DFT results

## orthorhombic TiSi2 [No. 70], hafnium-for-silicon substitution, with a the shortest axis and c the longest
r²SCAN + defect scattering theory results
remark: not checked against measurements
residual resistivity in the dilute limit (averaged over directions): 30.9 μΩ cm per at.%
residual resistivity in the dilute limit (along a): 29.4 μΩ cm per at.%
residual resistivity in the dilute limit (along b): 31.8 μΩ cm per at.%
residual resistivity in the dilute limit (along c): 31.4 μΩ cm per at.%

## surface-bound Mo(HCl)(NH)Cl on (001)-oriented, Mo/N-terminated beta-phase Mo2N
RPBE//rev-vdW-DF2 results
remark: the same calculation in rev-vdW-DF2 missed its lab check; some starts fell apart, so it may be short-lived
formation energy (against Mo(s), HCl(g), NH3(g) and H2(g)): -0.85 eV

## tricarbonyl(2,3-dimethylbutadiene)ruthenium adsorbed on Co(0001), with a full layer of H in fcc hollows, coverage 1.19 per nm², intact
r²SCAN+rVV10 results
deformation energy of the surface: 0.01 eV
deformation energy of the adsorbate: 0.01 eV
interaction energy of the deformed adsorbate and surface: -0.64 eV
nonlocal dispersion term of the adsorption energy: -0.55 eV

## monoclinic ordered Sc0.125Al0.875N [No. 8], ruthenium interstitial, an ordered alloy
DD-RSH-CAM results
remark: a lower state may be missing; this method missed its lab check on levels
zero phonon line (hole capture at charge +1): 3.73 eV
relaxation energy (hole capture at charge +1): 1.60 eV
emission peak if radiative (hole capture at charge +1): 2.13 eV
emission width at 300 K (hole capture at charge +1): 0.76 eV

## SiF3N(CH3)2(ads) → N(CH3)2(ads) + SiF3(ads) on Si-terminated t-WSi2(112)
harmonic transition-state theory on RPBE//rev-vdW-DF2 results
remark: the reactant is unbound in this method, so this means little
log10 of the forward rate constant in s⁻¹ (200 °C): 3.9
log10 of the forward rate constant in s⁻¹ (300 °C): 5.3
log10 of the forward rate constant in s⁻¹ (400 °C): 6.3

## wurtzite-structure Al0.75Sc0.25N with 8.33% of its cation sites occupied by La, (0001) film at -2% biaxial strain, one quasi-random Al32Sc12La4N48 cell, lowest unconstrained path found for polarization reversal in 48 formula units
r²SCAN+rVV10 results
remark: not checked against measurements
switching barrier: 62.7 meV per formula unit

## amorphous Al2O3 film surface with an areal OH density of 7.2/nm², reaction Mo(CO)6 → Mo(CO)5* + CO at a full inhibitor layer of benzenethiol (bound by PhSH + OH* → C6H5S* + H2O; 2.7 per nm²), 1.11 nm² cell, gas at 10 Pa
transition-state theory on rev-vdW-DF2//r²SCAN+rVV10 results
remark: not checked against measurements; an unconfirmed saddle; one patch of a glass that a learned potential made; the slab has a lower form; with estimated vibrations
log10 of the rate constant of the reaction from the adsorbed state in s⁻¹ (250 °C): -14.1

## (2×2)-O/Ru(0001) with 1/4 ML of O at hcp sites, reaction SiMe3(NMe2) → SiMe3* + NMe2* (SiMe3(NMe2) = (dimethylamino)trimethylsilane), 1.01 nm² cell, gas at 10 Pa
transition-state theory on rev-vdW-DF2//r²SCAN+rVV10 results
remark: this method missed its lab check on sticking probabilities; a higher saddle may lie on the way; with estimated vibrations
log10 of the rate constant of the reaction from the adsorbed state in s⁻¹ (250 °C): 5.4

## wurtzite ZnO, cobalt interstitial, in the lowest form on its migration path
GGA-PBEsol results
remark: a rival form or path lies close; not checked against measurements
relaxation volume (charge +2, Fermi level at the valence band top): 13.7 Å³
relaxation volume (charge +2, Fermi level at the conduction band bottom): 16.9 Å³

## monoclinic ZrO2 [P21/c], Te on O's site, in its lowest form at each charge
HSE06 results
remark: the supercell may bias an open shell's anisotropy; not checked against measurements
lowest principal value of the elastic dipole (positive if it expands the crystal) (charge -1, Fermi level at the valence band top): 7.5 eV
middle principal value of the elastic dipole (positive if it expands the crystal) (charge -1, Fermi level at the valence band top): 20.0 eV
highest principal value of the elastic dipole (positive if it expands the crystal) (charge -1, Fermi level at the valence band top): 39.1 eV

## N2H4* → 2 NH2* on Cl-precovered Mo(110) (8.9 Cl/nm²), 1.12 nm² cell
harmonic transition-state theory on r²SCAN+rVV10//rev-vdW-DF2 results
remark: the same calculation in rev-vdW-DF2 missed its lab check on clean surfaces' barriers; the layer rearranges into a higher form than its reference, and a lower one may exist
log10 of the forward rate constant in s⁻¹ (200 °C): 6.7
log10 of the forward rate constant in s⁻¹ (300 °C): 7.9
log10 of the forward rate constant in s⁻¹ (400 °C): 8.8
log10 of the backward rate constant in s⁻¹ (300 °C, per site at unit coverages): -7.5

## regular Zn–O bond near the interface between amorphous InGaZnO4 and amorphous SiO2 on top of it, 0.6 Å into the amorphous SiO2 from interface 1, total charge 0, reaction: Zn-O + HF → Zn-F + H-O
RPBE results
remark: one path at one site in one model; no saddle lies above both ends; not checked against measurements
forward barrier: 1.58 eV
reverse barrier: 0.00 eV

## c-Si, scandium interstitial, charge 0, spin 3/2, about Td symmetry, nucleus: Si with 4 Si at 2.34 to 2.35 Å, 4.54 Å from the atom with the most spin, mean of 12 alike
HSE06 results
remark: the ground state is unsure; sensitive to the k-mesh
net spin on the atom (in its Voronoi cell): 0.017 electrons
net s spin on the atom (in its PAW sphere): 0.002 electrons
net p spin on the atom (in its PAW sphere): -0.002 electrons
net d spin on the atom (in its PAW sphere): 0.002 electrons

## gaseous AlCl3(PH3)⁺, doublet, in loosely held pieces, cation of: trichloro(phosphine)aluminium
ωB97X-D3(BJ) results
remark: DFT may falsely share the charge between the ion's pieces
Hirshfeld charge on the Al atom: 0.61 e
least positive Hirshfeld charge on one Cl atom: -0.11 e
most positive Hirshfeld charge on one Cl atom: -0.03 e
Hirshfeld spin population on the Al atom: 0.01
lowest Hirshfeld spin population on one Cl atom: 0.00
highest Hirshfeld spin population on one Cl atom: 0.21

## Si36N22C28H54 model of a-SiCN:H at 39 at% H, reaction Si-CH3 + NH3 → Si-NH2 + CH4 of one molecule with one Si-CH3 bond, at one 1.87 Å bond picked for a low transition state, with the attacked Si bonded to 2 N and 2 C, and the leaving C to 3 H and 1 Si at angles of 109°, 110° and 114° to the bond, with the molecule beside it, before it reacts
r²SCAN+rVV10 results
remark: the glass is a bond-switching model
distance from the attacked Si to the leaving C: 1.87 Å
distance from the attacked Si to the molecule's N: 4.95 Å
distance from the molecule's N to the transferred H: 1.02 Å
distance from the leaving C to the transferred H: 3.16 Å

## monoclinic HfO2 [No. 14], tungsten interstitial
DD-RSH-CAM results
remark: a lower state may be missing; this method missed its lab check on levels
zero phonon line (hole capture at charge +2): 3.89 eV
relaxation energy (hole capture at charge +2): 0.96 eV
mean phonon energy (hole capture at charge +2): 61 meV
lower bound on the Huang Rhys factor (hole capture at charge +2): 15.6
classical barrier to nonradiative capture (hole capture at charge +2): 2.24 eV
emission peak if radiative (hole capture at charge +2): 2.93 eV

## D513 Cu2Al3(11-20) with 16.2 O atoms per nm², deposited at random and annealed, mean of 2 samples, 142 Å² surface cell
r²SCAN + Boltzmann transport results
remark: this method missed its lab check on pure metals; a wider cell would probably scatter more
diffuseness 1 - p of electron scattering (share of drift momentum lost, 0 if specular): 0.801
added resistivity times thickness per surface of a thick film (averaged over current directions): 22.76 μΩ cm nm
added resistivity times thickness per surface of a thick film (current along [0001]): 28.16 μΩ cm nm
added resistivity times thickness per surface of a thick film (current along [1-100]): 17.31 μΩ cm nm

## CHCHC on Si-terminated HfSi(210) (b < c < a setting)
rev-vdW-DF2 results
net Bader charge on the adsorbate: -2.34 e
work function change on adsorption (one adsorbate per 1.07 nm²): -0.14 eV
highest harmonic wavenumber of the adsorbate: 2987 cm-1

## wurtzite AlN co-doped with Zn (12.5% of cation sites) and Mo (4.17% of cation sites), stress-free, one quasi-random Al40Zn6Mo2N48 cell, uniform polarization reversal through the layered hexagonal structure
r²SCAN+rVV10 results
remark: not checked against measurements; a structure has almost no gap, so the k-mesh may be too coarse
switching barrier: 188.6 meV per formula unit
energy of the reversed state relative to the start, with the dopants left in place: 4.8 meV per formula unit

## amorphous Si3N4 with 4.3 NH2 and 4.3 NH per nm², etch step (*N)3Si(NH2) + HF(g) → (*N)3SiF + NH3(g) (HF replacing NH2), at the Si that starts bonded to N at 1.72, N at 1.75, N at 1.77 and N at 1.77 Å, whose 1.72 Å bond breaks, 1.16 nm² cell
HSE06-D3(BJ)//r²SCAN+rVV10 results
remark: not checked against measurements; its edge-sharing tetrahedra may be unusually reactive; one patch of a glass that a learned potential made; one site of one small amorphous model; the surface is metastable, as it has a lower form
reaction energy (from the separated reactants to the separated products): -0.95 eV
reaction energy (from the separated reactants to the adsorbed products, before desorption): -1.34 eV
desorption energy of the gaseous product: 0.39 eV

## hexagonal Os [No. 194], silicon on a lattice site
optB86b-vdW on r²SCAN geometries results
remark: not checked against measurements
solution energy (against bulk Si): 0.59 eV

## gas-phase dissociative ionization e⁻ + Cu(OMe)2 → Cu(OMe)⁺ + OCH3 + 2 e⁻
ωB97M-V//ωB97X-D3(BJ) results
remark: not checked against measurements
thermochemical threshold energy at 0 K: 10.74 eV

## molybdenum–gold neutral-atom pair in isolation, lowest electronic state found, head-on collision, by centre-of-mass energy
scalar-relativistic ωB97M-V results
remark: not checked against measurements
distance of closest approach (at 1 eV): 2.023 Å
distance of closest approach (at 3 eV): 1.916 Å
distance of closest approach (at 10 eV): 1.718 Å
distance of closest approach (at 30 eV): 1.479 Å
distance of closest approach (at 100 eV): 1.205 Å
distance of closest approach (at 300 eV): 0.969 Å

## Pt-substitutional Os in freestanding ML 1T-PtSe2
r²SCAN+rVV10 results
remark: such values missed their lab check
transition level above valence band (-1/-2): 2.11 eV
transition level below conduction band (-1/-2): -0.53 eV
transition level relative to the vacuum level (-1/-2): -3.84 eV